Simulation summary

Compound; Symmetry; Case; Theory; Remark; Result
HCl adsorbed on α-cristobalite SiO2(101) with 4.9 OCH3 per nm²; -; adsorbed without dissociation, 0.61/nm²; RPBE-D3//r²SCAN+rVV10; not checked against measurements; electronic adsorption energy ΔE_ads, exothermic negative -0.34 eV
Mo(110)-(2×1) with 0.5 ML of O in threefold hollow sites; -; "S atom (in C4H9S; bonded to C, and to 3 Mo of the surface) of reacted BuSH (split into C4H9S (on Mo) and H (on Mo)), coverage 0.89 × 10¹⁴ cm⁻²"; r²SCAN ΔSCF on r²SCAN+rVV10 geometries; "not checked against measurements; other products may be lower"; "core-level S 2p3/2 binding-energy shift (relative to S bonded to H and C in gaseous BuSH, after adding the adsorbate-free surface's work function) -1.69 eV; initial-state part of the S 2p3/2 shift (relative to S bonded to H and C in gaseous BuSH, after adding the adsorbate-free surface's work function) 1.87 eV; final-state (screening) part of the S 2p3/2 shift (relative to S bonded to H and C in gaseous BuSH, after adding the adsorbate-free surface's work function) -3.56 eV"
amorphous carbon-doped silicon oxide (SiCOH) with a methyl/Si molar ratio of two thirds (represented by Si27C18O45H54); -; reaction Si-CH3 + HBr → Si-Br + CH4 of one molecule with one Si-CH3 bond, attack on Si bonded to 3 O and 1 C, cleaving one 1.83 Å bond to C that carries 3 H and 1 Si, at 110°, 110° and 113° to that bond, site chosen for low TS energy; rev-vdW-DF2 on r²SCAN+rVV10 geometries; "the same calculation in r2SCAN+rVV10 missed its lab check on reaction energies; the glass is a bond-switching model"; net reaction energy (zero at infinitely separated molecule and glass, byproduct evolved as free gas, exothermic negative) -0.91 eV
clean Ru(0001); -; "reaction [C4H7O]* + Hf(NMe2)4 → NMe2* + [C4H7O]Hf(NMe2)3* (Hf(NMe2)4 = tetrakis(dimethylamido)hafnium) at a full inhibitor layer of butanal (bound by butanal → C4H7O* + ½ H2; 3.8 per nm²), less one molecule per cell,, 1.57 nm² periodic slab, gas held at 10 Pa"; transition-state theory on r²SCAN+rVV10; "not checked against measurements; from a constrained structure, not a true saddle; with estimated vibrations"; "Ea(from adsorbed state, 250 °C) in the Arrhenius rate law 0.68 eV; log₁₀ of the Arrhenius prefactor for the surface reaction starting from the adsorbed state, in s⁻¹, at 250 °C 13.1; log10 of the forward rate constant from the adsorbed state (s⁻¹) at 250 °C 6.6; log10 of the rate constant of the reverse reaction in s⁻¹ at 250 °C 0.8; log10 of the forward turnover frequency in s⁻¹ at 250 °C, neglecting the reverse reaction -0.9"
amorphous indium gallium zinc oxide with an atomic ratio of In:Ga:Zn = 5:1:6; -; "O atom (bonded to 3 In and 1 Zn; 3.32 Å from the defect) at an O vacancy holding one H (charge +1; as H on metal; the missing O was bonded to 2 In and 2 Zn; nearest metals Zn at 2.0 Å, In at 2.3 Å, Zn at 2.4 Å, In at 2.5 Å and Zn at 2.9 Å)"; r2SCAN; "such values missed their lab check; a learned potential made the glass"; "¹⁷O quadrupole coupling constant (C_Q) -2.26 MHz; EFG asymmetry parameter η 0.55"
SiO2 on fully strained Si0.75Ge0.25(001) (a∥ = a_Si); -; Si dangling bond (backed by two Si and one Ge, a centre of the Pb family) near the interface, 0.9 Å into the Si0.75Ge0.25 from interface 1, total charge 0, reaction: Si• + NH3 → Si-NH2 + H; HISS; "one path at one site in one model; the bonds that change differ from those named; the released atom ends up bonded, not free; may include a change elsewhere in the stack; the products have a lower arrangement; not checked against measurements"; Ea,rev 0.78 eV
Cu (copper); Fm-3m, #225; Cu vacancy at the 1/2⟨110⟩ edge dislocation line, b = 1/2⟨110⟩, line direction ⟨112⟩, slip plane (111), defect spacing of 8.7 Å along the line; r²SCAN on PBEsol geometries; this method missed its lab check; Eb to the dislocation, positive if attractive 0.32 eV
gas-phase reaction [Hf(SH)4]2 → 2 Hf(SH)4; -; -; a collision-limit estimate on ωB97M(2)//PBE0-D3(BJ); not checked against measurements; "log10(k∞,max/s⁻¹) at 200 °C 4.2; log10(k∞,max/s⁻¹) at 300 °C 7.1; log10(k∞,max/s⁻¹) at 400 °C 9.0"
GaN:Sc (8.33 cat%), layered hexagonal structure with the layers fixed flat; -; epitaxially strained to the (0001) plane of the wurtzite phase at -3% biaxial strain, single Ga44Sc4N48 SQS; HSE06 on r²SCAN+rVV10 geometries; not checked against measurements; "valence band offset (this phase's VBM minus the wurtzite film's, aligned on the anions) -0.10 eV; conduction band minimum relative to that of the wurtzite film, aligned at the anions -0.68 eV"
SrTiO3 (perovskite, 8 f.u. cell, 3 Y in place of Sr, 3 Al in place of Ti); -; stress-free P1 structure, one SQS configuration, axes of the pseudocubic cell with a ≤ b ≤ c; PBEsol on r²SCAN+rVV10 geometries; not checked against measurements; "mean Z*aa(O) -2.77 e; average Born effective charge of O along the b axis -2.78 e; mean Born effective charge Z*cc of O -2.74 e"
amorphous In-Ga-Zn oxide (In:Ga:Zn = 1:1:2); -; "O atom (bonded to 4 In; 2.88 Å from the defect) at an O vacancy (charge 0; the missing O was bonded to 2 In and 2 Zn; nearest metals Zn at 1.7 Å, In at 2.0 Å, In at 2.1 Å, Zn at 2.4 Å and In at 3.2 Å)"; r2SCAN; "such values missed their lab check; a learned potential made the glass"; "¹⁷O quadrupole coupling constant (C_Q) 5.27 MHz; EFG asymmetry parameter η 0.60"
an extra Ru atom in hydrogenated amorphous silicon, with 10% H; -; Fermi level at mid-gap; PBEsol on r²SCAN geometries; "not checked against measurements; a learned potential made the glass"; equilibrium charge state 0.00 e
SiO2/Si(001) stack (structure 2); -; "O atom (bonded to 2 Si at 1.62 to 1.64 Å with an angle of 130°; 2.6 Å from the defect's centre; 0.2 Å into the Si from the interface) at interstitial H (charge 0; spin moment 1 μB; 1.9 Å into the Si from the interface) in a stack"; PBEsol ΔSCF on HSE06 geometries; "atoms' shifts narrowly missed their lab check; one small model of the interface; the mean of any spin-split line; includes this model's interface dipole"; EB − ⟨EB⟩ for O 1s (average taken inside the amorphous SiO2 without the defect) -1.39 eV
gas-phase dissociative ionization e⁻ + InMe3(NCMe) → InMe2(NCMe)⁺ + CH3 + 2 e⁻; -; NCMe: acetonitrile; ωB97M-V//ωB97X-D3(BJ); not checked against measurements; 0 K thermochemical threshold energy 7.61 eV
Me2AlCl on silicon(100)-(2×1) with one F atom on each dimer atom; -; adsorbed without dissociation, 0.85/nm²; CCSD(T)-corrected RPA+rSE//r²SCAN+rVV10; "not checked against measurements; counts from the monomer, though the vapour can be largely dimers; at best metastable, as a reacted form is lower in r2SCAN+rVV10"; electronic adsorption energy ΔE_ads, exothermic negative -0.87 eV
interstitial oxygen in amorphous indium zinc oxide (In:Zn = 5:1); -; O_a–O_b peroxo species when q = 0, r(O_a–In) = 2.11, 2.27 Å, r(O_b–Zn) = 2.15 Å, r(O_b–In) = 2.23, 2.23 Å; DD-PBE0; "a learned potential made the glass; not checked against measurements, and a related check on crystals missed; a single hole may be bound too weakly; one site in one model"; effective electron correlation energy (U) -1.42 eV